wurtsalt ZnZrN2 (P3m1), P substituting for N (6-fold site), 1 in 18 by r2SCAN → substitution energy 1.3 eV